[r2SCAN+rVV10] L-Mg2NF(001) covered by γ-AgI(100): W_sep = 0.603 J/m2, minimum atom–atom distance between film and substrate = 2.23 Å, interface dipole potential = 1.24 eV
[r2SCAN+rVV10] orthorhombic TlAgTe(001) covered by fcc Cu(111) (remark: this method failed a lab check: work of separation): W_sep = 1.44 J/m2
[r2SCAN+rVV10] bcc V(110) covered by Chevrel-phase Mo3Te4(01-12): W_sep = 2.15 J/m2, minimum atom–atom distance between film and substrate = 2.52 Å, Φ(Mo3Te4) − Φ(V) = 0.324 eV
[r2SCAN+rVV10] Cmcm ZrSi2(010) on Pnnm FeP2(010), fit 3 (remark: this method failed a lab check: work of separation): W_sep = 2.62 J/m2
[r2SCAN+rVV10] bcc W(111) covered by hexagonal Hf5Si3(0001), lattice match 2: W_sep = 5.74 J/m2, minimum atom–atom distance between film and substrate = 2.59 Å, Φ(Hf5Si3) − Φ(W) = -1.18 eV
[r2SCAN+rVV10] cubic Si(110) covered by hexagonal TlInS2(10-12): W_sep = 1.33 J/m2, minimum atom–atom distance between film and substrate = 2.11 Å, interface dipole potential = 0.0948 eV
[r2SCAN+rVV10] Fdd2 Ba3P4(010) on P63mc GaN(10-10): W_sep = 1.02 J/m2, minimum atom–atom distance between film and substrate = 2.45 Å, interface dipole potential = -1.43 eV
[r2SCAN+rVV10] Cmc21 ZrGeTe4(010) on P-4m2 AlGaAs2(100) [zincblende (110)], fit 3: W_sep = 0.169 J/m2, minimum atom–atom distance between film and substrate = 2.86 Å, interface dipole potential = -0.278 eV
[r2SCAN+rVV10] hexagonal ZnS(10-10) covered by α-Pt2Si(100) (remark: this method failed a lab check: work of separation): W_sep = 1.24 J/m2
[r2SCAN+rVV10] orthorhombic Ag3PSe4(010) covered by bcc Nb(110) (remark: this method failed a lab check: work of separation): W_sep = 2.95 J/m2
[r2SCAN+rVV10] α-Cr2O3(01-12) covered by rhombohedral Fe2O3(01-12), lattice match 2: W_sep = 3.24 J/m2, minimum atom–atom distance between film and substrate = 1.93 Å, interface dipole potential = 0.187 eV
[r2SCAN+rVV10] P63/mmc Ta3AlC2(0001) on Fm-3m TaN(100), fit 2: W_sep = 3.67 J/m2, minimum atom–atom distance between film and substrate = 2.20 Å, Φ(Ta3AlC2) − Φ(TaN) = 1.95 eV
[r2SCAN+rVV10] β-NaN3(01-12) covered by cubic RbI(100): W_sep = 0.206 J/m2, minimum atom–atom distance between film and substrate = 3.24 Å, interface dipole potential = 0.299 eV
[r2SCAN+rVV10] Fm-3m PbSe(110) on F-43m ZnS(110): W_sep = 0.370 J/m2, minimum atom–atom distance between film and substrate = 2.50 Å, interface dipole potential = -0.924 eV
[r2SCAN+rVV10] fcc Au(111) covered by cubic SrMg(111): W_sep = 2.44 J/m2, minimum atom–atom distance between film and substrate = 2.64 Å, Φ(SrMg) − Φ(Au) = -2.15 eV
[r2SCAN+rVV10] Cmcm ScSi(001) on R-3c AlF3(01-12) (remark: this method failed a lab check: work of separation): W_sep = 0.826 J/m2
[r2SCAN+rVV10] tetragonal Zr9S2(001) covered by fcc Al(111), lattice match 4: W_sep = 3.30 J/m2, minimum atom–atom distance between film and substrate = 2.66 Å, Φ(Al) − Φ(Zr9S2) = 0.457 eV
[r2SCAN+rVV10] hexagonal CuAlO2(11-20) covered by orthorhombic RuP2(010), lattice match 3: W_sep = 1.10 J/m2, minimum atom–atom distance between film and substrate = 2.37 Å, interface dipole potential = 0.264 eV
[r2SCAN+rVV10] tetragonal TlInTe2(100) covered by hexagonal AlB2(10-11) (remark: this method failed a lab check: work of separation): W_sep = 0.502 J/m2
[r2SCAN+rVV10] hexagonal MoSe2(0001) covered by trigonal AlPO4(0001): W_sep = 0.302 J/m2, minimum atom–atom distance between film and substrate = 2.83 Å, interface dipole potential = 0.687 eV
[r2SCAN+rVV10] monoclinic TiS3(10-1) covered by cubic ZnS(110): W_sep = 0.319 J/m2, minimum atom–atom distance between film and substrate = 2.51 Å, interface dipole potential = 0.123 eV
[r2SCAN+rVV10] cubic CsCl(110) covered by cubic Sc3InN(100) (remark: this method failed a lab check: work of separation): W_sep = 0.382 J/m2
[r2SCAN+rVV10] P63/mmc Ti3Al(10-10) on P63/mmc Ti(10-10): W_sep = 4.81 J/m2, minimum atom–atom distance between film and substrate = 2.87 Å, Φ(Ti3Al) − Φ(Ti) = -0.387 eV
[r2SCAN+rVV10] P42/mnm IrO2(110) on P213 CoSi(100): W_sep = 2.77 J/m2, minimum atom–atom distance between film and substrate = 1.68 Å, Φ(IrO2) − Φ(CoSi) = 1.41 eV
[r2SCAN+rVV10] rhombohedral Al2O3(01-12) covered by triclinic CaGe2O5(010), lattice match 2: W_sep = 1.31 J/m2, minimum atom–atom distance between film and substrate = 1.80 Å, interface dipole potential = -0.184 eV
[r2SCAN+rVV10] I4/mmm CsAuCl3(001) on I-42m Cu2WS4(001): W_sep = 0.186 J/m2, minimum atom–atom distance between film and substrate = 3.61 Å, interface dipole potential = -0.174 eV
[r2SCAN+rVV10] R-3m Ba3V2O8(0001) on Pnma TlAgTe(001): W_sep = 0.454 J/m2, minimum atom–atom distance between film and substrate = 2.49 Å, interface dipole potential = -1.86 eV
[r2SCAN+rVV10] cubic ZrO2(111) covered by orthorhombic SrV2O6(001), lattice match 2: W_sep = 1.13 J/m2, minimum atom–atom distance between film and substrate = 2.15 Å, interface dipole potential = -0.168 eV
[r2SCAN+rVV10] rhombohedral RbSmO2(10-14) covered by cubic ZnSe(111)A: W_sep = 0.852 J/m2, minimum atom–atom distance between film and substrate = 2.01 Å, interface dipole potential = 2.88 eV
[r2SCAN+rVV10] orthorhombic FeAl3Si2(100) covered by tetragonal Sn(100): W_sep = 1.24 J/m2, minimum atom–atom distance between film and substrate = 2.72 Å, Φ(Sn) − Φ(FeAl3Si2) = -0.580 eV
[r2SCAN+rVV10] Fm-3m Ag(100) on Fm-3m MgSe(100) (remark: this method failed a lab check: work of separation): W_sep = 0.747 J/m2
[r2SCAN+rVV10] tetragonal ZnSiAs2(110) covered by TiSi2(001) [Fddd] (remark: this method failed a lab check: work of separation): W_sep = 1.42 J/m2